DFT results

Compound; System; Theory; Remark; Result
otherwise adsorbate-free InN(11-20) surface; "reaction H2(g) + C2H5* → H* + C2H6(g) (exchange with a surface group; the molecule's H atom bonds to the surface group's C atom, and the rest of the molecule stays on the surface) at a surface In atom, neighbouring N site occupied by H, cell area 1.40 nm²"; r²SCAN+rVV10; -; "TS distance between the H and C atoms that become bonded 1.56 Å; TS bond length of the H–H bond that is cleaved 0.95 Å; d(In–C) at the TS (bond cleaved) 2.38 Å; lower bound on the TS imaginary frequency 946 cm^-1"
otherwise adsorbate-free GaP(110); "reaction H2(g) + CH3* → H* + CH4(g) (exchange with a surface group; the molecule's H atom bonds to the surface group's C atom, and the rest of the molecule stays on the surface) at a surface Ga atom, with H bonded to a neighboring P, cell area 1.25 nm²"; r²SCAN+rVV10; -; "saddle-point distance R(H···C) of the bond formed in the reaction 1.46 Å; H-H distance at the transition state (a bond that the reaction breaks) 1.00 Å; TS bond length of the scissile Ga-C bond 2.16 Å; TS imaginary frequency (lower bound) 1087 cm^-1"
hydroxylated (110) face of rutile SnO2 with 4.7 terminal OH and 4.7 bridging OH per nm²; reaction O-H* + InCp → O-In* + CpH (first ligand exchange), 1.29 nm² supercell; r²SCAN+rVV10; sensitive to the slab's thickness; "TS distance between the H and C atoms that become bonded 1.39 Å; TS distance between the In and O atoms that become bonded 2.26 Å; d(O–H) at the TS (bond cleaved) 1.22 Å; length of the shortest of 5 scissile In–C bonds in the TS geometry 2.84 Å; TS bond length r(In–C), longest of 5 bonds broken in the reaction 4.27 Å; lower bound on the TS imaginary frequency 1124 cm^-1"
hydroxylated In2O3 (bixbyite) (111), 3.4 bridging OH/nm^2; "reaction (O)2InMe* + H2O → (O)2In(OH)* + CH4 (co-reactant's ligand exchange; following O-H* + InMe3 → O-InMe2* + CH4 and then O-H* + O-InMe2* → (O)2InMe* + CH4; the grafted In is bonded to three O of the surface), 1.78 nm² supercell"; r²SCAN+rVV10; -; "TS distance between the H and C atoms that become bonded 1.42 Å; TS distance between the In and O atoms that become bonded 2.17 Å; d(O–H) at the TS (bond cleaved) 1.25 Å; d(In–C) at the TS (bond cleaved) 2.39 Å; lower bound on the TS imaginary frequency 1391 cm^-1"
α-cristobalite SiO2(101) slab with 4.9 single Si–OH groups per square nanometer of surface; "reaction Sn-O-H* + InMe3 → Sn-O-InMe2* + CH4 (next cycle's ligand exchange; following O-H* + SnCl4 → O-SnCl3* + HCl and then O-SnCl3* + H2O → O-SnCl2(OH)* + HCl and then O-SnCl2(OH)* + H2O → O-SnCl(OH)2* + HCl and then O-SnCl(OH)2* + H2O → O-Sn(OH)3* + HCl; the grafted Sn is bonded to one O and one OH of the surface), cell area 1.63 nm²"; r²SCAN+rVV10; "other bonds change too; the starting surface has a lower form"; "saddle-point distance R(H···C) of the bond formed in the reaction 1.42 Å; saddle-point distance R(In···O) of the bond formed in the reaction 3.24 Å; TS bond length of the scissile O-H bond 1.22 Å; TS bond length of the scissile In-C bond 2.40 Å; TS imaginary frequency (lower bound) 1050 cm^-1"